First-principles data

PbCd(BO3)2 (R-3) by DD-r²SCANH with spin-orbit coupling -> calculated band gap 3.92 eV
As₃Sc₄Se (Pm3̄m) by r²SCAN+rVV10 -> density 4.97 g/cm³, energy above competing phases 8 meV/atom, cohesive energy 5.30 eV/atom, states at Fermi level 0.23 per eV per atom
As₆Pt₄Sr (C2/c) by r2SCAN -> lattice thermal conductivity along a at 300 K by the Boltzmann equation in r2SCAN 8.89 W/(m K), lattice thermal conductivity along b at 300 K by the Boltzmann equation in r2SCAN 10.07 W/(m K), lattice thermal conductivity along c at 300 K by the Boltzmann equation in r2SCAN 8.58 W/(m K), free path beyond which half of the heat is carried at 300 K by the Boltzmann equation in r2SCAN 91.4 nm, mean lattice thermal conductivity with one isotope of each element at 300 K by the Boltzmann equation in r2SCAN 9.21 W/(m K), share of the heat-carrying phonons' scattering that is by four-phonon collisions at 300 K by the Boltzmann equation in r2SCAN 4.0 %
W₂B (ditungsten boride) (I4/mcm), (001) surface plane by r2SCAN -> surface energy 3.18 J/m²